Computed values

## intermediate in the aqueous cleavage of the Si-H bond of Si(OSiH3)3-H (a cluster model of silicon's native oxide) by H3PO4, 3 further explicit waters, etchant at 1 mol/L, associative path; at this point: adduct
ωB97M-V/SMD//B3LYP-D4 results
Si-H Wiberg bond order (bond to the leaving group): 0.82
intrinsic atomic orbital charge on the central Si: 1.62 e
intrinsic atomic orbital charge on the leaving H: -0.23 e

## adsorbed CH2C(N)CO on Cu(111)
rev-vdW-DF2 results
shortest bond from adsorbate N to surface Cu: 1.92 Å
shortest bond from adsorbate C to surface Cu: 2.03 Å
C-H bond length within the adsorbate: 1.09 Å
longest C-C bond length within the adsorbate: 1.56 Å
C-N bond length within the adsorbate: 1.37 Å
C-O bond length within the adsorbate: 1.20 Å

## a 5-atom Ag cluster on Ru(0001), with a full layer of H in fcc hollows, unreacted with the surface
RPBE results
remark: the same calculation in r2SCAN+rVV10 missed its lab check
energy of the heaped or upright form less the flat-lying form: -0.40 eV

## gas-phase reaction BiH2(NEt2) → BiH2 + NEt2
a collision-limit estimate on ωB97M-V//PBE0-D3(BJ) results
remark: not checked against measurements
log10 of an upper bound on the high-pressure rate constant in s⁻¹ (200 °C): 1.8
log10 of an upper bound on the high-pressure rate constant in s⁻¹ (300 °C): 4.7
log10 of an upper bound on the high-pressure rate constant in s⁻¹ (400 °C): 6.7

## isolated neutral He–Ar atom pair, lowest-energy state found, with respect to the isolated atoms
scalar-relativistic CCSD(T) results
remark: the same calculation in r2SCAN missed its lab check on noble gases' repulsion below 80 eV
interaction energy (1.2 Å apart): 10.86 eV
interaction energy (1.3 Å apart): 7.833 eV
interaction energy (1.4 Å apart): 5.580 eV
interaction energy (1.5 Å apart): 3.935 eV
interaction energy (1.6 Å apart): 2.751 eV
interaction energy (1.8 Å apart): 1.314 eV

## amorphous In-Zn-O with In:Zn = 1:1, In atom (bonded to 6 O; 2.61 Å from the defect) at interstitial H (charge +1; as a hydroxyl; nearest metals Zn at 2.5 Å, In at 2.6 Å, In at 2.6 Å, Zn at 2.6 Å and Zn at 2.9 Å)
LAK on r²SCAN geometries results
remark: such values missed their lab check, which had only other elements; a learned potential made the glass; includes a lasting rearrangement of the glass
quadrupole coupling C_Q of ¹¹⁵In: -178 MHz

## gaseous Mo(CO)(PH3), name: carbonyl(phosphine)molybdenum
PBE0-D3(BJ)//ωB97X-D3(BJ) results
remark: a ground state's spin is unsure; the neutral has a lower form
electronic energy of the quintet relative to the triplet: 0.07 eV

## amorphous oxide with a metal composition of In:Ga:Zn = 1:1:4, In atom (bonded to 6 O; 3.64 Å from the defect) at an O vacancy (charge 0; the missing O was bonded to 1 Ga and 2 Zn; nearest metals Zn at 1.5 Å, Ga at 1.6 Å, Zn at 1.8 Å, Zn at 3.4 Å and In at 3.6 Å)
LAK on r²SCAN geometries results
remark: such values missed their lab check, which had only other elements; a learned potential made the glass
quadrupole coupling C_Q of ¹¹⁵In: -167 MHz

## tetragonal ZrO2:Ce (P42/nmc, Ce at 6.25% of cations), 0% biaxial strain relative to the polar phase's (111) plane, lowest-energy orientation for this phase, one Zr30Ce2O64 SQS cell
LDA results
remark: not checked against measurements
shortest edge of the pseudocubic cell: 5.054 Å
middle edge of the pseudocubic cell: 5.059 Å
longest edge of the pseudocubic cell: 5.147 Å

## BCl3 adsorbed on hydroxylated monoclinic HfO2(-111), with 2.3 terminal OH, 2.3 bridging OH and 2.3 H2O per nm², coverage 0.76 per nm², intact
ωB97M-V//r²SCAN+rVV10 results
remark: not checked against measurements; partly dissociated, with a bond stretched by over 18%; a bond of the surface opens
adsorption energy (negative if bound): -2.18 eV

## monoclinic ZrO2 (No. 14), Al_Zr-Va_O, most stable geometry for each charge state
HSE06 results
remark: not checked against measurements
change in formation energy at a hydrostatic volume change of -1.5% (charge +1, Fermi level at the valence band top): -80 meV
change in formation energy at a hydrostatic volume change of +1.5% (charge +1, Fermi level at the valence band top): 53 meV
change in formation energy at -2% biaxial strain in the (001) plane (charge +1, Fermi level at the valence band top): -436 meV
change in formation energy at +2% biaxial strain in the (001) plane (charge +1, Fermi level at the valence band top): 239 meV
change in formation energy at -1% strain under uniaxial stress along [100] (charge +1, Fermi level at the valence band top): -42 meV
change in formation energy at +1% strain under uniaxial stress along [100] (charge +1, Fermi level at the valence band top): 41 meV

## NiSi (Pnma), randomly placed interstitial H atoms, 3.1 per 100 lattice sites
PBEsol results
density of states at the Fermi level: 0.27 states/(eV atom)

## gaseous SbOF2, name: difluorooxoantimony
ωB97M-V//ωB97X-D3(BJ) results
remark: not checked against measurements
vertical ionization energy: 11.63 eV
vertical electron affinity: 3.39 eV
adiabatic electron affinity: 3.81 eV
anion vertical detachment energy: 4.16 eV

## Co(0001) (clean surface), ordered monolayer of the phosphonic acid C12H27O3P (R-PO(OH)2 → RPO3H* + ½ H2, R = dodecyl), 3.81 molecules/nm², 1 per cell
rev-vdW-DF2 results
remark: not checked against measurements
reaction energy per molecule (from the uncoated surface and the gas, negative if favourable): -2.54 eV
reaction energy per area (from the uncoated surface and the gas, negative if favourable): -9.7 eV/nm²
work function of the uncoated surface: 5.22 eV

## β-Ga2O3, H_i-O_i, charge +1, on the O site with 3 Ga at 1.84 to 1.94 Å, atom: Ga with 4 O at 1.81 to 1.95 Å, 2.2 Å from the defect
HSE06 ΔSCF on r²SCAN geometries results
remark: such values missed their lab check, which had only other elements
core-level Ga 2p binding-energy shift (relative to the same site in the perfect crystal): 0.76 eV
core-level Ga 2p binding-energy shift (relative to the mean over Ga's sites in the perfect crystal): 0.80 eV

## gaseous Ta(NtBu)(NEt2)3⁺, doublet, cation of: (tert-butylimido)tris(diethylamido)tantalum (TBTDET)
ωB97X-D3(BJ) results
Hirshfeld charge on the Ta atom: 0.67 e
Hirshfeld charge on the tert-butylimido ligand: -0.14 e
least positive Hirshfeld charge on one diethylamido ligand: 0.01 e
most positive Hirshfeld charge on one diethylamido ligand: 0.41 e
Hirshfeld spin population on the Ta atom: -0.05
Hirshfeld spin population on the tert-butylimido ligand: 0.16

## H2* + F* → HF* + H* on the Si-terminated IrSi(011) surface (b < a < c)
optB88-vdW//rev-vdW-DF2 results
remark: the same calculation in rev-vdW-DF2 missed its lab check
activation barrier from the separately adsorbed reactants: 1.52 eV

## gas-phase ion-pair formation e⁻ + InCl2(OtBu) → InCl2⁻ + OtBu⁺ (rearranged) + e⁻
PBE0-D3(BJ)//ωB97X-D3(BJ) results
remark: not checked against measurements
thermochemical threshold energy at 0 K: 5.54 eV

## bond scission of adsorbed COOH that gives CO* and OH* on the Si-terminated (111) surface of NiSi2
RPBE//rev-vdW-DF2 results
activation barrier from the adsorbed reactant: 0.74 eV

## reaction Ti(N(CH3)2)2* → Ti(CH3NCH2)(N(CH3)2)* + H* on Al-terminated γ-TiAl(110)
harmonic transition-state theory on r²SCAN+rVV10//rev-vdW-DF2 results
remark: the same calculation in rev-vdW-DF2 missed its lab check on barriers; the energy of spin polarization is rev-vdW-DF2's; the barrier may be too low, as DFT didn't follow the whole path; the slab's lower magnetic state isn't used
log10 of the forward rate constant in s⁻¹ (200 °C): 7.9
log10 of the forward rate constant in s⁻¹ (300 °C): 8.8
log10 of the forward rate constant in s⁻¹ (400 °C): 9.4

## 4H-SiC (No. 186), Co_C center, 4H, C k site, +1 charge state, off-center Co, resembling a vacancy–interstitial pair, free-carrier scattering neglected, defect concentration 1×10²⁰ cm⁻³
PBEsol (partly with r²SCAN force constants) + T-matrix and Boltzmann transport results
remark: the same calculation in r2SCAN missed its lab check on dopants that give free carriers; the defect's scattering is probably a little low; from a small supercell, whose images affect the defect strongly; rough, as a distortion around the defect is nearly unstable
mean phonon-defect scattering rate from the force-constant change alone (2 THz): 2.0 ns⁻¹
mean phonon-defect scattering rate from the force-constant change alone (3 THz): 45 ns⁻¹
mean phonon-defect scattering rate from the force-constant change alone (4 THz): 190 ns⁻¹
mean phonon-defect scattering rate from the force-constant change alone (6 THz): 46 ns⁻¹
mean phonon-defect scattering rate from the force-constant change alone (8 THz): 130 ns⁻¹
mean phonon-defect scattering rate from the force-constant change alone (12 THz): 140 ns⁻¹

## ionization equilibrium C7H6O3 ⇌ H⁺ + C7H5O3⁻ (aqueous), ligand, in any protonation state: salicylate
r²SCAN-D4/SMD//B3LYP-D4 with no outer waters and a literature proton hydration energy results
remark: the same calculation in ωB97M-V/SMD missed its lab check; the method's mean absolute error on like measurements is 3.4 log units
pKa at 25 °C: 4.3

## CH3N(CH3)CCH2 adsorbate on the Al/Ni-terminated NiAl(110) facet
RPBE//rev-vdW-DF2 results
remark: the same calculation in rev-vdW-DF2 missed its lab check
formation energy (against CH4(g), NH3(g) and H2(g)): 5.79 eV

## amorphous HfOF2, reaction Hf(CH3)2* + F* + Al(CH3)3(g) → Hf(CH3)3* + AlF(CH3)2(g) at a top Hf atom (originally bonded to 6 F), 1.39 nm² cell
r²SCAN+rVV10 results
remark: not checked against measurements; one site of one small amorphous model
reaction energy of the ligand's uptake: 0.50 eV

## an isolated pair of neutral N and V atoms, lowest electronic state found, the interaction energy over the bare nuclei's repulsion
scalar-relativistic r²SCAN results
remark: not checked against measurements
screening function (0.1 Å apart): 0.501
screening function (0.125 Å apart): 0.438
screening function (0.15 Å apart): 0.385
screening function (0.2 Å apart): 0.298
screening function (0.25 Å apart): 0.231
screening function (0.3 Å apart): 0.183

## HNMe2 adsorbed on bare β-Mo2N(001), coverage 0.69 × 10¹⁴ cm⁻², molecular state
r²SCAN+rVV10 results
remark: the surface is metastable, as it has a lower form
shortest bond from adsorbate N to surface Mo: 2.30 Å
largest change in C-N bond length on adsorption: 0.022 Å
largest change in C-H bond length on adsorption: -0.013 Å

## low-density a-InGaZnO4 model with ρ = 5.24 g·cm⁻³, O atom (bonded to 1 In, 1 Ga and 1 Zn; 3.16 Å from the defect) at an O vacancy holding two H (charge 0; as two H on metals; the missing O was bonded to 2 In and 2 Zn; nearest metals In at 1.9 Å, In at 2.2 Å, Zn at 2.3 Å, Zn at 2.3 Å and Ga at 3.4 Å)
HSE06 on r²SCAN geometries results
remark: such values missed their lab check; a learned potential made the glass
quadrupole coupling C_Q of ¹⁷O: 4.89 MHz

## CuAu-ordered Ga0.5Al0.5As (No. 115), Mg_Al center, ordered alloy, chemical potentials referenced to the elemental phases
r²SCAN with HSE06 band edges results
remark: not checked against measurements
formation energy with Fermi level in mid gap: 0.29 eV
most stable charge with Fermi level in mid gap: -1 e

## gas-phase reaction SiMe3(NMe2) + H2O → SiMe2(NMe2)(OH) + CH4
transition-state theory on PBE0-D3(BJ) results
remark: not checked against measurements; the barrier from the reactants' complex may be much higher
log10 of the rate per molecule in s⁻¹ under 100 Pa of the co-reactant (200 °C): -18.1
log10 of the rate per molecule in s⁻¹ under 100 Pa of the co-reactant (300 °C): -14.7
log10 of the rate per molecule in s⁻¹ under 100 Pa of the co-reactant (400 °C): -12.2

## bare (110) face of tungsten, reaction [C4H7O]* + HfI4 → I* + [C4H7O]HfI3* at a full inhibitor layer of butanal (bound by butanal → C4H7O* + ½ H2; 4.0 per nm²), 10 Pa gas pressure, 1.48 nm² cell
transition-state theory on r²SCAN+rVV10 results
remark: not checked against measurements; a product has no bond to the surface, and might desorb; from a constrained structure, not a true saddle; the top may be a constrained point on the way into the layer; with estimated vibrations
log10 of the reverse rate constant in s⁻¹ (250 °C): 4.9

## carbon adatom layer on the Ti5Si3(0001) surface exposing both silicon and titanium, periodic surface cell of 1.44 square nanometres
rev-vdW-DF2 results
remark: the surface itself rearranges; a forced packing, past saturation
work function (16.0 per nm²): 5.13 eV
mean Bader charge per adsorbate (16.0 per nm²): -2.04 e

## Hf3Cu4Si4 (No. 71), r2SCAN-optimized geometry with lattice parameters a < b < c
PBEsol + Boltzmann transport with a constant mean free path results
remark: the same calculation in r2SCAN missed its lab check
apparent carrier density from the size of the mean Hall coefficient at 295 K: 2.53 ×10²² cm⁻³
Hall mobility at 295 K per nm of mean free path: 1.42 cm²/(V s)